{"compound": "orthorhombic AgCs₃F₄", "space_group": "Immm", "system": "neutral point defect Va(Cs) (8-fold site), 32-atom supercell, referenced to the pure elements", "method": "DFT-r2SCAN", "formation energy [eV]": 4.36}